Calculated properties

According to optB88-vdW//rev-vdW-DF2, the reaction Co(CH₂CHCH₂)(CO)₃* → Co(CH₂CHCH₂)(CO)₂* + CO* on Co/Si-terminated CoSi(100) precovered with 5.1 I per nm² (periodic surface cell of 1.56 square nanometres) (remark: the same calculation in rev-vdW-DF2 missed its lab check on clean surfaces' barriers; it binds differently on the clean surface; the clean surface's value is doubtful) has a difference in gas-referenced transition-state energy between the covered and clean surfaces (covered − clean) of 2.86 eV.